BeSiAs2 (No. 26) by DD-RSH-CAM with spin-orbit coupling -> calculated band gap E_g 1.12 eV
Ti2GeMoP6O24 (No. 146) by r²SCAN+U+rVV10 -> calculated direct gap E_g^dir 2.33 eV
Zr6GeSb(110) slab (No. 81) by r2SCAN -> vacuum work function 3.41 eV
AlLiGe2P4 (No. 82) by r2SCAN -> atomic volume 20.2 Å3/atom
Sr3Zn2Sc2As2O5 (I4/mmm) by the study of doping limits (r²SCAN, against HSE06's band edges) -> p-type Fermi-level pinning energy above the valence-band maximum -0.40 eV, n-type dopability limit below the conduction-band minimum (CBM) 0.42 eV
Pt2Sb3Te (Pc) by r²SCAN+rVV10 -> formation energy from the elements -0.48 eV/atom
NiRh3 (Pm-3m) by r2SCAN -> compression modulus 255 GPa
Mn11Sb2O14 (R-3m) by r²SCAN+U -> G 28 GPa, Young modulus 69 GPa
MgW4O12 (P1) by r²SCAN+U -> compression modulus 108 GPa
Ag2Lu5Sb(114) slab (No. 140) by r²SCAN+rVV10 -> surface energy σ 1.32 J m-2
BiAgS2 (No. 62) by r²SCAN+rVV10 -> G 9 GPa, Young modulus 26 GPa
YScSiS (Cmcm) by PBEsol -> compression modulus 105 GPa
Zn3N2 (P63mc) by r2SCAN -> G 30 GPa, Young modulus 84 GPa
antifluorite K2Se (No. 225) by HSE06 -> net magnetization 0.00 μ_B/atom
rocksaline MoMgN2 by HSE06 -> formation energy from the elements -0.94 eV/atom
Zn7PdRu8Sb8(331) slab (No. 225) by r²SCAN+rVV10 -> surface energy σ 1.70 J m-2